Relaxed structures from a DFT study of interstitial O near the interface of amorphous HfO2 on amorphous In2O3

They can include metastable forms and reference structures, such as a clean host or a free molecule. Learned potentials proposed many of the starting structures, and made any amorphous part.

A periodic cell (Hf40In52O159, charge +2), relaxed in r2SCAN:
251
Lattice="11 0 0 0 11 0 0 0 26.2338" pbc="T T T"
Hf 7.699 8.093 0.234
Hf 5.748 5.338 0.323
O 9.525 7.151 0.279
O 5.767 9.385 0.32
O 10.927 4.525 0.388
In 1.823 5.572 0.441
O 3.984 6.255 0.448
O 0.981 0.831 0.568
In 9.755 0.205 0.665
O 7.659 0.885 0.744
O 2.657 3.6 0.989
In 4.06 8.179 1.139
O 2.664 9.684 1.092
In 5.673 0.268 1.425
In 0.668 2.863 1.413
O 3.734 1.225 1.606
O 6.666 6.956 1.561
O 8.633 9.38 1.653
In 10.795 8.274 1.82
O 1.623 7.171 1.939
O 9.823 1.942 1.972
In 7.849 2.851 2.046
O 5.604 4.523 2.137
In 2.059 0.149 2.447
O 6.056 1.945 2.659
In 4.178 3.036 2.668
O 0.93 4.683 2.856
O 0.231 10.087 3.051
O 8.165 4.68 3.168
O 4.337 7.434 3.206
O 1.253 1.896 3.325
In 6.307 6.077 3.426
In 7.572 9.315 3.39
O 5.646 10.206 3.368
In 10.108 5.342 3.554
In 2.387 6.369 3.659
O 10.088 7.444 3.665
In 10.187 1.444 4.047
O 8.178 2.038 4.117
O 3.456 4.519 4.108
O 7.198 7.65 4.467
O 2.72 10.561 4.543
In 6.327 1.009 4.635
O 4.286 2.054 4.65
In 1.557 3.565 4.592
In 4.253 9.012 4.643
O 10.379 3.451 4.897
In 0.824 9.559 5.002
O 7.976 10.526 5.017
O 2.313 7.988 5.113
In 8.072 3.8 5.275
O 6.255 5.181 5.375
O 1.215 5.585 5.445
O 9.174 5.56 5.64
In 9.003 7.577 5.56
O 10.694 0.414 5.776
In 4.718 3.776 5.801
In 3.2 0.933 6.147
O 6.621 2.597 6.22
O 5.212 10.996 6.317
O 1.789 2.592 6.419
O 4.763 8.117 6.474
O 10.522 8.802 6.465
In 10.747 4.751 6.791
In 2.462 6.704 6.833
In 8.984 10.36 6.82
O 4.038 5.312 7.146
In 5.864 6.437 7.116
O 7.85 8.382 7.177
O 4.158 2.444 7.498
In 0.31 1.584 7.557
O 9.789 3.084 7.696
O 1.944 10.967 7.681
In 5.777 9.531 7.753
In 5.993 1.525 7.899
O 1.406 5.093 8.103
O 7.455 10.963 8.305
O 9.749 5.904 8.352
O 1.762 7.772 8.426
O 10.153 0.036 8.522
In 2.887 3.745 8.51
O 7.113 5.368 8.502
In 0.581 9.435 8.579
O 5.97 7.834 8.924
In 8.246 7.301 8.97
O 4.791 0.023 9.175
O 1.518 2.231 9.336
In 9.098 4.102 9.414
In 0.512 6.415 9.504
O 10.086 8.283 9.57
In 2.734 0.461 9.667
O 6.535 2.428 9.685
In 8.658 0.455 10.02
O 4.046 4.346 10.073
In 6.072 4.452 10.08
O 1.475 10.034 10.508
O 9.561 2.215 10.598
O 10.72 4.771 10.59
In 5.504 7.823 10.92
In 5.433 1.08 10.99
In 0.555 2.921 11.106
O 3.51 7.293 11.142
O 7.836 7.604 11.058
O 7.931 4.457 11.211
O 3.501 1.396 11.402
O 0.715 7.089 11.486
O 5.769 5.864 11.647
O 5.392 9.888 11.604
In 9.842 8.243 11.668
O 9.238 10.285 11.73
O 7.279 1.016 11.836
In 2.113 8.593 11.889
O 1.961 4.258 12.034
In 3.718 5.353 11.965
In 8.415 2.808 12.424
In 7.637 6.114 12.639
O 0.98 1.602 12.74
In 0.224 5.457 12.782
O 10.263 3.643 13.047
O 5.807 9.624 12.981
In 10.732 0.004 13.079
O 4.631 3.651 13.082
O 5.813 8.198 13.115
In 2.948 2.469 13.183
O 0.24 9.031 13.24
O 9.524 6.838 13.253
In 7.768 10.641 13.351
O 3.181 9.041 13.596
O 9.198 1.35 13.873
O 7.172 3.272 14.108
O 3.986 6.024 14.187
O 1.595 3.746 14.497
O 6.829 5.888 14.537
O 3.652 1.028 14.595
O 0.788 6.372 14.627
O 8.762 9.268 14.65
Hf 0.074 2.551 14.677
Hf 5.439 4.283 14.8
Hf 4.41 8.026 14.879
In 2.264 10.434 14.855
O 6.876 0.369 15.121
O 0.486 0.477 15.091
Hf 10.489 7.985 15.063
Hf 2.398 5.429 15.516
Hf 7.909 2.19 15.673
O 9.599 3.533 15.673
O 1.218 8.776 15.694
O 6.175 8.366 15.753
O 3.644 3.844 15.948
O 3.84 9.727 16.131
Hf 4.895 0.62 16.197
O 9.266 6.495 16.211
O 5.902 2.589 16.281
Hf 7.191 6.801 16.401
O 3.305 7.131 16.375
Hf 8.082 10.03 16.492
O 9.12 0.796 16.566
O 0.813 2.357 16.681
O 5.72 5.376 16.681
O 10.053 9.37 16.9
Hf 9.378 4.705 17.291
O 1.686 5.002 17.346
Hf 0.034 0.681 17.447
Hf 2.219 8.485 17.429
O 6.247 10.679 17.435
O 8.004 3.208 17.525
O 3.627 1.154 17.616
Hf 2.537 3.078 17.651
O 7.831 8.336 17.714
O 1.514 10.373 17.873
Hf 6.208 3.994 18.003
O 0.617 7.438 18.111
O 7.66 5.611 18.22
O 4.372 3.419 18.553
O 10.573 4.414 18.791
Hf 9.9 8.583 18.809
O 8.456 10.345 18.811
O 1.473 1.618 18.992
O 10.041 1.517 19.053
Hf 6.54 9.659 19.116
O 3.161 9.025 19.201
Hf 2.903 0.126 19.384
Hf 1.173 5.78 19.362
O 5.821 7.825 19.35
O 3.104 6.259 19.518
O 2.102 3.855 19.622
O 9.024 7.176 19.903
O 4.957 10.727 19.883
Hf 0.207 2.882 20.137
O 6.121 4.44 20.069
Hf 7.127 6.374 20.202
O 10.489 9.87 20.227
Hf 8.903 0.562 20.445
Hf 4.076 3.63 20.523
Hf 4 7.63 20.487
O 7.184 1.768 20.611
O 0.476 7.38 20.617
O 3.645 1.668 20.798
O 7.161 10.21 21.057
O 0.261 4.863 21.173
O 1.908 10.711 21.211
O 8.412 5.099 21.277
O 9.551 2.443 21.363
Hf 5.601 0.749 21.538
O 5.453 6.608 21.457
Hf 0.825 9.053 21.707
Hf 7.432 3.464 21.843
Hf 9.884 6.488 21.829
O 1.062 2.416 21.987
O 3.17 4.684 21.962
O 7.769 7.551 21.998
O 2.762 8.046 22.016
O 5.355 2.824 22.148
O 9.305 0.076 22.387
O 9.993 8.479 22.62
O 4.238 10.88 22.73
Hf 2.449 1.026 22.81
Hf 8.029 9.508 22.886
Hf 1.302 4.394 22.994
O 6.427 4.769 23.188
O 0.672 6.428 23.154
Hf 10.2 1.742 23.305
Hf 6.405 6.796 23.347
O 6.763 0.315 23.537
O 8.19 2.793 23.556
Hf 4.415 4.364 23.612
O 6.12 8.828 23.617
O 0.79 0.563 23.849
O 2.967 2.785 23.795
O 1.138 9.009 23.802
O 9.255 6.227 23.892
O 4.485 6.42 23.871
O 10.749 3.608 23.995
Hf 2.578 7.275 23.967
O 2.47 5.177 24.503
Hf 4.992 10.268 24.538
Hf 10.445 7.83 24.673
O 3.115 0.398 24.846
O 8.557 8.963 24.784
O 3.487 8.851 24.981
O 9.311 1.119 25.052
Hf 7.367 1.734 25.097
In 9.361 4.67 25.283
O 6.875 6.557 25.341
O 4.985 3.789 25.477
Hf 1.697 10.116 25.511
O 5.441 1.049 25.611
O 1.24 7.303 25.58
In 3.517 2.2 25.867
O 7.713 3.671 26.225
O 10.833 9.481 26.22

A periodic cell (Hf40In52O159, charge +2), relaxed in r2SCAN:
251
Lattice="11 0 0 0 11 0 0 0 26.2338" pbc="T T T"
O 10.882 9.498 0
Hf 5.336 5.471 0.112
Hf 7.745 8.22 0.245
O 5.817 9.506 0.241
O 9.514 7.21 0.294
O 10.921 4.544 0.351
In 9.799 0.234 0.63
O 1.069 0.853 0.553
O 3.757 6.531 0.587
O 7.688 0.901 0.728
In 1.675 5.702 0.676
O 2.675 3.701 0.981
O 2.737 9.668 1.145
In 5.71 0.389 1.39
In 0.703 2.898 1.403
In 4.345 8.367 1.405
O 3.754 1.297 1.585
O 8.683 9.484 1.673
O 9.881 1.958 1.907
O 5.543 4.749 1.946
O 6.639 7.583 1.911
In 10.656 8.433 1.931
In 7.922 2.863 1.956
O 1.313 7.209 2.187
In 2.1 0.184 2.456
O 6.068 2.118 2.599
In 4.19 3.151 2.623
O 0.881 4.686 2.84
O 8.225 4.704 3.081
O 0.206 10.213 3.138
O 5.637 10.238 3.246
O 1.279 1.945 3.321
In 6.48 6.027 3.318
O 4.247 7.577 3.388
In 7.459 9.113 3.368
In 10.133 5.449 3.597
O 9.697 7.528 3.646
In 2.396 6.512 3.786
In 10.225 1.403 3.978
O 8.213 1.995 4.011
O 3.419 4.585 4.081
O 2.689 10.648 4.527
In 6.349 0.99 4.562
O 4.307 2.095 4.588
In 1.532 3.613 4.606
O 6.967 7.555 4.75
In 4.248 9.164 4.821
O 10.354 3.458 4.908
O 7.962 10.435 4.921
In 0.842 9.697 5.115
In 8.138 3.735 5.211
O 6.302 5.021 5.188
O 2.275 8.095 5.27
O 1.183 5.636 5.477
In 4.709 3.81 5.741
O 9.166 5.587 5.667
In 8.959 7.627 5.654
O 10.651 0.484 5.797
In 3.251 0.992 6.132
O 5.132 10.834 6.088
O 6.703 2.508 6.167
O 1.812 2.63 6.449
O 10.481 8.865 6.494
In 5.984 6.611 6.617
O 4.641 8.175 6.7
In 8.918 10.461 6.776
In 10.737 4.79 6.857
In 2.546 6.761 6.936
O 4.143 5.383 7.086
O 7.802 8.489 7.208
O 4.232 2.543 7.41
In 0.359 1.562 7.593
O 1.928 10.936 7.583
O 9.899 3.085 7.781
In 5.716 9.684 7.849
In 6.08 1.732 7.983
O 1.483 5.103 8.147
O 7.452 0.121 8.255
O 6.964 5.826 8.273
O 10.103 0.064 8.521
In 2.915 3.697 8.512
O 9.677 5.842 8.493
O 1.692 7.774 8.488
In 0.479 9.43 8.545
O 4.795 0.319 8.949
In 8.165 7.465 9.049
O 1.684 2.133 9.43
O 6.197 8.431 9.371
In 0.475 6.389 9.546
In 2.832 0.263 9.596
O 6.775 2.838 9.592
In 9.207 3.991 9.554
O 10.045 8.301 9.611
In 6.165 4.888 9.866
In 8.593 0.403 10.049
O 4.277 3.961 10.164
O 1.337 10.065 10.418
O 10.911 4.625 10.622
O 9.573 2.12 10.696
O 3.485 7.2 11.083
In 5.401 2.259 11.21
In 0.626 2.737 11.216
O 7.952 4.504 11.247
O 7.947 7.546 11.19
In 5.402 8.098 11.193
O 3.971 9.928 11.17
O 0.702 7.061 11.52
O 3.61 1.18 11.572
O 5.772 5.983 11.609
In 9.861 8.272 11.725
O 7.031 1.082 11.811
In 2.118 8.628 11.761
O 8.992 10.273 11.814
In 3.773 5.325 11.94
O 2.1 4.113 12.108
O 4.112 10.921 12.176
In 8.413 2.779 12.446
In 7.686 6.116 12.675
In 0.272 5.415 12.819
O 0.935 1.484 12.914
O 4.754 3.453 12.95
O 10.27 3.633 13.047
O 5.88 8.764 13.115
O 0.275 9.074 13.237
In 7.237 10.345 13.186
O 9.587 6.826 13.351
In 10.365 10.901 13.392
In 2.871 2.59 13.519
O 3.108 8.824 13.599
O 9.152 1.479 13.983
O 7.188 3.327 14.125
O 4.066 5.941 14.111
O 6.776 5.964 14.521
O 8.835 9.409 14.53
O 3.556 0.991 14.643
O 1.449 3.848 14.56
Hf 0.004 2.527 14.71
O 0.85 6.386 14.654
Hf 4.574 8.052 14.736
In 2.215 10.343 14.724
Hf 5.48 4.287 14.776
O 6.816 0.32 15.035
Hf 10.499 7.942 15.052
O 0.448 0.426 15.221
Hf 2.461 5.47 15.523
Hf 7.894 2.127 15.667
O 9.551 3.53 15.702
O 3.64 3.757 15.73
O 6.336 8.408 15.726
O 1.222 8.755 15.713
O 3.911 9.701 16.005
Hf 4.888 0.571 16.186
O 9.239 6.446 16.232
O 5.901 2.553 16.265
O 3.419 7.153 16.297
Hf 7.202 6.766 16.434
Hf 8.053 9.954 16.413
O 9.088 0.725 16.567
O 5.741 5.296 16.646
O 0.792 2.367 16.693
O 9.998 9.221 16.836
Hf 9.355 4.66 17.331
Hf 0.056 0.638 17.416
O 1.854 4.994 17.369
Hf 2.279 8.452 17.39
O 6.267 10.661 17.417
O 3.636 1.111 17.621
O 8.007 3.139 17.565
Hf 2.523 3.01 17.657
O 7.796 8.289 17.751
O 1.524 10.316 17.878
Hf 6.224 3.943 18.009
O 0.69 7.409 18.138
O 7.639 5.569 18.244
O 4.362 3.421 18.497
O 10.638 4.405 18.765
Hf 9.905 8.54 18.791
O 8.49 10.288 18.791
O 10.06 1.49 19.025
O 1.489 1.576 18.966
Hf 6.564 9.615 19.092
O 3.179 8.941 19.218
Hf 2.914 0.062 19.386
Hf 1.228 5.761 19.389
O 5.83 7.784 19.427
O 2.108 3.799 19.616
O 3.179 6.161 19.626
O 9.06 7.119 19.892
O 4.964 10.677 19.857
Hf 0.22 2.851 20.126
O 6.101 4.427 20.072
Hf 7.127 6.352 20.249
O 10.515 9.807 20.215
Hf 8.915 0.531 20.402
Hf 4.068 3.613 20.483
O 7.188 1.732 20.565
Hf 4.034 7.58 20.573
O 0.528 7.327 20.682
O 3.663 1.638 20.758
O 7.172 10.172 21.024
O 0.289 4.84 21.176
O 1.935 10.656 21.207
O 9.558 2.421 21.32
O 8.42 5.066 21.292
Hf 5.604 0.714 21.503
O 5.487 6.581 21.608
Hf 0.842 9.016 21.738
Hf 7.449 3.412 21.814
Hf 9.884 6.468 21.845
O 3.182 4.649 21.948
O 1.067 2.378 21.973
O 7.802 7.533 21.979
O 5.362 2.802 22.121
O 2.783 7.941 22.108
O 9.32 0.045 22.336
O 10.007 8.46 22.638
O 4.248 10.847 22.697
Hf 2.461 0.991 22.806
Hf 8.027 9.499 22.863
Hf 1.3 4.376 23.016
O 6.491 4.696 23.239
Hf 10.219 1.692 23.265
O 0.512 6.345 23.287
O 6.768 0.249 23.474
O 8.211 2.694 23.482
Hf 4.439 4.317 23.546
Hf 6.614 6.705 23.468
O 6.175 8.738 23.66
O 0.805 0.503 23.808
O 2.953 2.764 23.786
O 1.16 8.943 23.837
O 9.017 6.256 23.906
O 10.733 3.567 23.973
Hf 2.645 7.25 24.086
O 4.666 6.299 24.174
O 2.514 5.183 24.444
Hf 5.035 10.254 24.516
Hf 10.454 7.831 24.704
O 3.134 0.371 24.834
O 8.592 9.014 24.788
O 9.335 1.042 24.996
O 3.536 8.859 24.955
Hf 7.404 1.712 25.07
In 9.366 4.653 25.237
O 5.461 1.082 25.543
O 4.912 3.764 25.45
O 6.842 6.586 25.604
O 1.259 7.314 25.632
Hf 1.774 10.055 25.556
In 3.456 2.188 25.859
O 7.833 3.53 26.119

A periodic cell (Hf40In52O159), relaxed in r2SCAN:
251
Lattice="11 0 0 0 11 0 0 0 26.2338" pbc="T T T"
O 10.89 9.495 0.011
Hf 7.723 8.148 0.205
O 5.848 9.468 0.244
Hf 5.595 5.483 0.327
O 9.529 7.147 0.254
O 10.994 4.589 0.417
O 3.908 6.456 0.522
In 9.84 0.236 0.613
O 1.078 0.833 0.561
In 1.817 5.708 0.565
O 7.735 0.878 0.733
O 2.726 3.689 0.989
O 2.807 9.673 1.107
In 5.734 0.345 1.375
In 0.771 2.919 1.412
In 4.336 8.295 1.412
O 3.786 1.274 1.582
O 6.527 7.187 1.643
O 8.681 9.346 1.653
O 9.918 1.987 1.862
In 10.732 8.326 1.893
In 7.938 2.859 2.032
O 5.578 4.613 2.105
O 1.521 7.252 2.077
In 2.134 0.148 2.438
O 6.098 2.025 2.618
In 4.182 3.074 2.687
O 1.023 4.759 2.894
O 8.237 4.688 3.097
O 0.211 10.181 3.071
O 5.648 10.14 3.185
O 1.385 1.949 3.28
In 7.516 9.153 3.324
O 4.281 7.471 3.382
In 6.469 5.946 3.461
In 10.159 5.332 3.612
O 10.007 7.446 3.719
In 2.367 6.426 3.782
In 10.302 1.388 3.882
O 8.263 1.935 4.042
O 3.494 4.512 4.172
In 6.349 0.921 4.513
O 7.162 7.57 4.513
O 2.708 10.526 4.463
O 4.335 1.995 4.614
O 10.418 3.393 4.707
In 1.56 3.601 4.663
In 4.263 9.018 4.834
O 7.917 10.399 4.928
In 0.828 9.577 5.043
O 2.263 8.019 5.274
In 8.305 3.571 5.425
O 6.404 5.005 5.407
O 1.252 5.571 5.574
O 10.73 0.448 5.672
O 9.247 5.471 5.685
In 8.965 7.498 5.651
In 4.792 3.698 5.797
In 3.209 0.855 6.078
O 6.687 2.392 6.132
O 5.149 10.689 6.085
O 1.837 2.537 6.426
O 10.388 8.862 6.455
O 4.654 7.878 6.606
In 9.023 10.529 6.644
In 2.626 6.674 6.98
In 10.744 4.915 7.063
In 6.028 6.289 7.146
O 4.178 5.156 7.236
O 7.601 7.867 7.203
O 4.213 2.293 7.442
O 9.632 3.051 7.378
In 0.335 1.555 7.508
O 1.903 10.853 7.51
In 6.012 1.286 7.723
In 5.804 9.246 7.829
O 1.571 4.969 8.148
O 7.448 10.738 8.06
O 10.117 6.5 8.304
O 10.17 0.042 8.384
In 2.968 3.545 8.546
O 7.296 5.116 8.578
O 1.73 7.641 8.566
In 0.367 9.176 8.559
O 4.746 10.819 8.851
In 8.281 7.118 9.104
O 5.939 7.558 9.101
In 8.648 3.413 9.279
O 1.494 2.093 9.351
O 6.635 2.369 9.445
In 2.699 0.246 9.478
In 0.724 6.034 9.736
O 9.583 8.816 9.73
O 10.402 4.324 9.873
In 8.709 10.748 9.995
In 6.014 4.476 10.146
O 4.024 4.192 10.177
O 1.4 9.913 10.352
In 5.757 0.718 10.591
O 9.252 1.764 10.607
O 6.718 9.905 10.787
O 3.818 1.212 10.96
In 0.321 2.887 11.021
In 5.641 7.942 11.148
O 7.909 7.245 11.188
O 7.782 4.199 11.286
O 3.519 7.407 11.27
O 1.605 4.717 11.489
O 0.432 7.135 11.464
O 5.702 5.863 11.731
In 9.646 8.239 11.857
In 1.949 8.614 11.885
In 3.603 5.393 11.954
O 8.94 10.273 12.111
In 8.213 2.529 12.42
O 6.512 1.213 12.456
O 0.609 1.479 12.716
In 7.637 5.805 12.743
O 1.874 0.752 12.831
In 3.716 1.918 12.844
O 10.212 3.615 12.811
In 0.198 5.483 12.978
O 4.441 3.751 13.13
O 5.795 8.644 13.165
In 7.057 10.279 13.194
O 0.151 9.01 13.307
O 9.466 6.727 13.427
O 3.112 9.06 13.561
In 10.198 10.824 13.667
O 9.172 1.595 14.048
O 7.145 3.469 14.174
O 3.969 6.085 14.176
O 1.437 4.06 14.278
O 3.936 0.897 14.573
Hf 0.085 2.676 14.609
O 6.703 6.019 14.598
O 0.796 6.519 14.748
Hf 4.487 8.098 14.725
O 8.782 9.351 14.683
In 2.244 10.538 14.723
Hf 5.375 4.353 14.841
O 6.895 0.348 15.153
O 0.465 0.599 15.205
Hf 10.473 8.017 15.177
Hf 2.406 5.52 15.526
Hf 7.904 2.225 15.647
O 9.639 3.655 15.643
O 1.192 8.949 15.699
O 6.17 8.453 15.82
O 3.563 3.86 15.923
O 3.803 9.777 16.124
Hf 4.949 0.605 16.276
O 5.888 2.614 16.311
O 9.21 6.546 16.278
O 3.321 7.209 16.328
Hf 7.13 6.857 16.461
Hf 8.082 10.075 16.514
O 9.121 0.84 16.608
O 0.874 2.506 16.624
O 5.679 5.379 16.735
O 10.033 9.353 16.919
Hf 9.383 4.76 17.297
Hf 2.289 8.613 17.338
Hf 0.084 0.814 17.419
O 1.744 5.089 17.385
O 8.037 3.25 17.505
O 6.29 10.729 17.518
O 3.62 1.19 17.636
Hf 2.559 3.15 17.66
O 7.811 8.381 17.768
Hf 6.237 4.004 18.026
O 1.459 10.441 17.952
O 0.682 7.512 18.093
O 7.644 5.635 18.257
O 4.393 3.459 18.566
O 10.606 4.494 18.793
Hf 9.974 8.635 18.844
O 8.507 10.376 18.838
O 10.061 1.604 19.048
O 1.484 1.71 18.972
O 3.168 9.065 19.192
Hf 6.595 9.669 19.154
Hf 1.22 5.864 19.346
Hf 2.908 0.175 19.391
O 5.831 7.843 19.368
O 2.124 3.923 19.646
O 3.162 6.271 19.596
O 9.053 7.219 19.903
O 4.967 10.729 19.911
Hf 0.231 2.967 20.141
O 6.13 4.482 20.1
Hf 7.145 6.415 20.219
O 10.514 9.936 20.278
Hf 8.951 0.612 20.436
Hf 4.083 3.691 20.532
Hf 4.026 7.697 20.503
O 7.209 1.808 20.595
O 0.493 7.461 20.612
O 3.668 1.72 20.788
O 7.192 10.251 21.072
O 0.288 4.942 21.189
O 1.936 10.767 21.225
O 8.435 5.145 21.287
O 9.582 2.508 21.355
Hf 5.623 0.79 21.531
O 5.483 6.677 21.512
Hf 0.858 9.114 21.738
Hf 7.455 3.498 21.833
Hf 9.905 6.545 21.831
O 1.094 2.491 21.998
O 3.197 4.736 21.996
O 7.808 7.604 21.994
O 2.786 8.077 22.042
O 5.374 2.862 22.154
O 9.329 0.14 22.385
O 10.021 8.536 22.64
O 4.266 10.936 22.729
Hf 2.477 1.078 22.827
Hf 8.059 9.569 22.89
Hf 1.321 4.464 23.022
O 6.467 4.793 23.196
O 0.665 6.485 23.198
Hf 10.24 1.804 23.289
Hf 6.492 6.813 23.375
O 6.796 0.33 23.523
O 8.213 2.79 23.519
Hf 4.449 4.405 23.619
O 6.175 8.842 23.64
O 0.819 0.612 23.822
O 3.004 2.83 23.822
O 1.167 9.051 23.822
O 9.226 6.289 23.887
O 10.76 3.674 24.013
O 4.569 6.442 23.969
Hf 2.637 7.318 24.004
O 2.501 5.238 24.516
Hf 5.041 10.311 24.531
Hf 10.486 7.878 24.679
O 8.601 9.027 24.803
O 3.148 0.433 24.863
O 3.54 8.918 24.906
O 9.368 1.135 25.02
Hf 7.44 1.778 25.098
In 9.407 4.77 25.337
O 6.904 6.561 25.413
O 4.993 3.885 25.51
O 5.492 1.135 25.578
O 1.292 7.382 25.605
Hf 1.799 10.09 25.56
In 3.551 2.245 25.874
O 7.841 3.617 26.193

A periodic cell (Hf40In52O159, charge -2), relaxed in r2SCAN:
251
Lattice="11 0 0 0 11 0 0 0 26.2338" pbc="T T T"
O 10.897 9.502 0.041
Hf 7.702 8.197 0.217
O 5.891 9.514 0.193
Hf 5.472 5.589 0.283
O 9.517 7.157 0.251
O 10.99 4.593 0.416
In 9.841 0.249 0.614
O 1.079 0.845 0.556
O 3.826 6.588 0.597
O 7.746 0.867 0.721
In 1.766 5.758 0.745
O 2.718 3.722 0.985
O 2.841 9.704 1.14
In 5.741 0.378 1.364
In 0.766 2.919 1.399
O 3.789 1.313 1.582
In 4.407 8.385 1.601
O 6.453 7.294 1.68
O 8.671 9.329 1.693
O 9.903 1.989 1.875
In 7.941 2.908 2.031
O 5.569 4.662 2.04
In 10.71 8.367 1.958
O 1.514 7.341 2.194
In 2.148 0.171 2.476
O 6.113 2.037 2.621
In 4.194 3.124 2.682
O 1.041 4.808 2.874
O 8.286 4.816 2.873
O 5.54 10.039 3.049
O 0.223 10.201 3.093
O 1.369 1.973 3.251
In 7.43 9.145 3.333
In 6.521 5.933 3.431
O 4.275 7.503 3.532
In 10.156 5.309 3.616
O 10.031 7.421 3.75
In 10.274 1.429 3.9
In 2.376 6.485 3.894
O 8.241 2.072 4.089
O 3.491 4.563 4.145
O 7.202 7.544 4.54
O 2.694 10.558 4.494
In 6.326 1.025 4.575
O 4.316 2.087 4.605
O 10.441 3.42 4.684
In 1.592 3.61 4.651
O 7.878 10.482 4.833
In 4.262 9.081 4.977
In 0.85 9.618 5.092
O 6.492 4.974 5.35
O 2.284 8.052 5.423
In 8.32 3.568 5.599
O 1.296 5.56 5.622
O 10.652 0.427 5.655
O 9.309 5.441 5.735
In 9.025 7.461 5.657
In 4.787 3.76 5.822
O 5.116 10.843 6.016
In 3.209 0.899 6.134
O 6.659 2.418 6.23
O 1.746 2.437 6.34
O 10.403 8.858 6.451
In 8.952 10.478 6.601
O 4.783 8.08 6.743
In 10.845 4.861 7.117
O 4.292 5.348 7.055
In 6.11 6.385 7.06
In 2.669 6.651 7.092
O 7.717 7.885 7.239
O 9.663 3.026 7.375
In 0.307 1.468 7.506
O 4.157 2.422 7.461
O 1.867 10.824 7.564
In 5.926 1.35 7.849
O 7.399 10.802 7.965
In 5.885 9.258 8.149
O 1.693 4.869 8.201
O 10.289 6.519 8.299
O 10.087 10.975 8.352
O 7.425 5.065 8.5
In 0.332 9.101 8.557
O 1.836 7.649 8.696
O 4.62 10.874 8.835
In 2.972 3.357 8.919
In 8.391 6.99 9.083
O 6.002 7.35 9.09
In 8.684 3.338 9.284
O 1.315 2.02 9.361
O 6.689 2.386 9.498
In 2.586 0.228 9.639
O 9.553 8.752 9.713
In 0.834 5.982 9.784
O 10.421 4.319 9.866
O 4.092 4.745 9.899
In 8.62 10.697 9.946
In 6.085 4.446 10.067
O 6.646 9.778 10.338
O 1.148 9.899 10.414
O 3.764 1.963 10.527
O 9.323 1.675 10.647
In 5.379 0.433 10.792
In 0.275 2.861 11.08
In 5.823 7.777 11.105
O 8.001 7.126 11.173
O 7.856 4.123 11.258
O 1.657 4.639 11.455
O 0.609 7.145 11.52
O 3.509 10.664 11.624
O 3.75 7.355 11.674
O 5.793 5.694 11.786
In 9.755 8.187 11.814
In 2.222 8.745 11.803
In 3.672 5.205 11.926
O 8.956 10.188 12.068
O 6.621 0.949 12.35
In 8.147 2.414 12.357
In 3.278 1.673 12.621
O 1.038 1.563 12.679
O 10.216 3.645 12.835
In 7.73 5.667 12.757
In 0.266 5.499 12.993
O 5.914 8.674 12.992
O 4.347 3.42 13.081
In 10.541 0.015 13.188
O 9.5 6.706 13.399
O 0.115 9.051 13.377
In 7.233 10.201 13.379
O 3.052 8.87 13.757
O 9.231 1.512 13.958
O 7.17 3.454 14.107
O 3.872 5.775 14.094
O 1.424 4.094 14.285
Hf 4.599 7.72 14.265
O 6.498 6.062 14.436
O 3.753 0.874 14.526
Hf 0.128 2.658 14.555
Hf 5.258 4.184 14.733
O 0.72 6.5 14.847
O 8.594 9.19 14.788
In 2.262 10.391 14.86
O 0.526 0.566 15.096
O 6.902 0.373 15.174
Hf 10.409 8.047 15.176
Hf 7.933 2.222 15.596
O 9.656 3.618 15.63
Hf 2.358 5.514 15.558
O 5.837 8.354 15.649
O 1.126 8.92 15.83
O 3.521 3.804 15.931
O 5.874 2.615 16.234
O 9.082 6.517 16.194
O 3.319 7.216 16.168
Hf 4.882 0.622 16.25
Hf 7.003 6.899 16.333
O 3.638 9.988 16.492
O 9.176 0.85 16.597
O 0.894 2.484 16.591
O 5.662 5.345 16.624
Hf 8.098 10.102 16.561
O 9.93 9.183 16.986
Hf 9.342 4.787 17.244
Hf 2.389 8.565 17.332
Hf 0.098 0.828 17.413
O 8.009 3.265 17.446
O 1.772 5.089 17.431
O 6.286 10.851 17.521
O 7.438 8.438 17.62
O 3.631 1.279 17.686
Hf 2.562 3.132 17.664
Hf 6.217 4.042 17.969
O 0.75 7.464 18.142
O 1.284 10.332 18.119
O 7.588 5.672 18.217
O 4.38 3.557 18.553
O 10.579 4.507 18.757
O 8.531 10.293 18.851
O 10.044 1.596 19.028
O 1.459 1.696 18.959
Hf 10.221 8.684 18.961
Hf 6.562 9.688 19.115
O 3.155 9.017 19.261
Hf 2.886 0.148 19.373
Hf 1.23 5.851 19.357
O 5.801 7.885 19.493
O 2.105 3.901 19.662
O 3.181 6.235 19.654
O 9.063 7.311 19.83
O 4.938 10.753 19.889
Hf 0.207 2.98 20.112
O 6.15 4.505 20.076
Hf 7.153 6.445 20.185
Hf 8.935 0.601 20.429
O 10.526 10.027 20.422
Hf 4.082 3.728 20.52
O 7.201 1.825 20.581
O 0.484 7.561 20.631
Hf 4.018 7.67 20.586
O 3.659 1.744 20.77
O 7.169 10.275 21.055
O 0.277 4.999 21.168
O 1.988 10.765 21.238
O 9.573 2.532 21.325
O 8.436 5.195 21.276
Hf 5.602 0.813 21.493
O 5.5 6.628 21.576
Hf 7.454 3.523 21.804
Hf 9.886 6.613 21.837
Hf 0.886 9.163 21.839
O 1.08 2.529 21.987
O 3.192 4.754 21.994
O 7.828 7.639 21.967
O 5.372 2.895 22.125
O 2.782 8.055 22.132
O 9.265 0.194 22.399
O 10.021 8.583 22.689
O 4.277 10.973 22.733
Hf 2.487 1.114 22.817
Hf 8.034 9.602 22.893
Hf 1.302 4.506 23.013
O 6.496 4.778 23.227
O 0.599 6.5 23.231
Hf 10.234 1.833 23.265
Hf 6.577 6.792 23.395
O 6.797 0.311 23.544
O 8.199 2.759 23.473
Hf 4.454 4.428 23.61
O 6.169 8.824 23.626
O 0.806 0.595 23.737
O 3.017 2.846 23.821
O 9.132 6.326 23.875
O 1.175 9.038 23.906
O 10.732 3.712 23.995
O 4.639 6.434 24.098
Hf 2.656 7.318 24.103
O 2.515 5.252 24.473
Hf 5.057 10.32 24.536
Hf 10.474 7.896 24.721
O 8.588 9.059 24.819
O 3.136 0.455 24.864
O 3.552 8.944 24.93
O 9.402 1.16 25.016
Hf 7.462 1.783 25.092
In 9.396 4.821 25.357
O 4.967 3.93 25.515
O 6.918 6.573 25.467
O 5.493 1.174 25.569
Hf 1.829 10.107 25.619
O 1.27 7.339 25.656
In 3.559 2.275 25.875
O 7.887 3.576 26.156
